DFT results

- Fe₆GaSi in P4/mmm, Os incorporated on the Fe sublattice (Os_{Fe}) (site 2 of 3), 4.17% Os: PBEsol lattice constant a 3.959 Å, lattice constant c 5.653 Å, mean distance from the doped site to its 8 nearest neighbours 2.487 Å, change in volume per atom 1.016 %
- Au₃LaSr in Cmcm, (001)-oriented surface, 9.1 Å film: WC (remark: doubtful: it includes the strain energy of another functional's geometry) surface energy 1.16 J/m2
- Hf4NbN5 in I4/m, (001) surface, 6.7 Å film: HSE06 theoretical band gap 0.00 eV
- GaIn₅P₆ in C2, (100)-oriented surface, 18.5 Å film: PBEsol surface energy 0.70 J/m2
- tristrontium diarsenide (Sr₃As₂) in Immm, (100)-oriented surface, 11.4 Å film: PBEsol work function 3.11 eV
- BaGa₂Pd₅ in Immm, (100)-oriented surface, 9.9 Å film: r2SCAN density of states within about 0.2 eV of the Fermi level 0.315 states/eV per atom
- W7Mo in R-3m, neutral W vacancy (site 1 of 3), 32-atom cell: r2SCAN density of states within about 0.4 eV of the Fermi level 0.450 states/eV per atom
- AuInNiSn in C2/m: r2SCAN+rVV10 density of states within about 0.2 eV of the Fermi level 0.451 states/eV per atom
- Al₆Co₅Ni in P2/m, (100)-oriented surface, 12.0 Å film: r2SCAN work function 4.91 eV
- CaO₄Pt₂ in P4₂/mmc, Pb incorporated on the Pt sublattice (Pb_{Pt}), 1 in 8: r2SCAN substitution energy 0.08 eV
- Cs₂Ni₃S₄ in Fmmm, (110)-oriented surface, 10.1 Å film: PBEsol theoretical band gap 0.00 eV
- Au₃In₂Pd₆Sb in Immm: PET-MAD-S 1.6 (machine-learned potential) lowest optical phonon at the zone centre (negative if imaginary) 47.53 cm⁻¹
- Pd₄PtTa₂ in C2/m, (100)-oriented surface, 4.4 Å film: HSE06 (remark: doubtful: it includes the strain energy of another functional's geometry) surface energy 2.13 J/m2
- MoS₄Se₂W₂ in P6̄m2: r2SCAN+D3(BJ) lattice constant a 3.207 Å, lattice constant c 19.53 Å
- In3GaP2Sb2 in R3m, (11-20) surface, 10.8 Å film: HSE06 (remark: doubtful: it includes the strain energy of another functional's geometry) surface energy 0.48 J/m2
- Cs₃K₃SSe₃Te₂ in R3: LDA formation energy -0.93 eV/atom
- Cu₄PbS₈SnZn₂ in Pm: PBEsol volume 19.8 Å³/atom
- Ge₇SSe₂Te₄ in Cm, Bi incorporated on the Te sublattice (Bi_{Te}) (site 2 of 4), 1 in 12: r2SCAN substitution energy 1.04 eV
- Ru4Al7Sb in P-1, far pair: HSE06 theoretical gap between filled and empty levels 0.000 eV
- AsGa₂In₂N₃ in Cm: r2SCAN+SOC density of states within about 0.4 eV of the Fermi level 0.101 states/eV per atom
- AgCuMg₃Y₃Zn in P6̄, neutral Ag-on-Y antisite (Ag_{Y}), 27-atom cell: r2SCAN mean outward shift of the defect site's first shell of neighbours -0.087 Å, largest shift of a host atom 0.178 Å
- thallous molybdate (Tl₂MoO₄) in C2, vanadium incorporated on the Mo sublattice, 1 in 4: r2SCAN lattice constant a 10.54 Å, lattice constant b 6.248 Å, lattice constant c 7.923 Å, mean distance from the doped site to its 4 nearest neighbours 1.721 Å, change in volume per atom -4.494 %
- CeIn₃Y₂ in P4/mmm: r2SCAN (remark: doubtful) magnetic moment 0.15 μB/atom
- Al₅Ga₃N₄P₄ in Pm, Ge incorporated on the Ga sublattice (Ge_{Ga}) (next to 3 N and 1 P), 1 in 6: MACE-MPA-0 (machine-learned potential) substitution energy 0.77 eV
- zinc fluorotitanate (ZnTiF₆) in P3̄1c, Al incorporated on the Ti sublattice (Al_{Ti}), 1 in 6: r2SCAN net spin moment of the cell 1 μB, largest spin moment on one atom 0.082 μB
- Zn3Al2O6 in R3m, neutral Zn vacancy (site 2 of 3), 44-atom cell: PBEsol (remark: doubtful: the moment doesn't fit the electron count, so bands are partly filled on this k-mesh) net spin moment of the cell 1.755 μB, largest spin moment on one atom 0.341 μB
- HgMnSe₂ in R3̄m, (112̄0)-oriented surface, 8.4 Å film: HSE06 (remark: doubtful: it includes the strain energy of another functional's geometry) surface energy 0.39 J/m2
- MnPt₃Sb₈ in R3̄, (0001)-oriented surface, 3.7 Å film: HSE06 (remark: not the ground state) theoretical band gap 0.00 eV
- Co2AuSn4 in R-3m, (0001) surface, 9.0 Å film: SCAN+rVV10 (remark: doubtful: it includes the strain energy of another functional's geometry) surface energy 1.11 J/m2
- Hf3ZrTaS10 in P3m1: rVV10 density of states within about 0.4 eV of the Fermi level 0.229 states/eV per atom
- FePd5, (010) film, about 11 Å thick, with Pt for the outermost Pd: BEEF-vdW magnetic moment 0.84 μB/atom
- GeHfO₃ in R3m: SevenNet-0 (machine-learned potential) lowest optical phonon at the zone centre (negative if imaginary) 136.7 cm⁻¹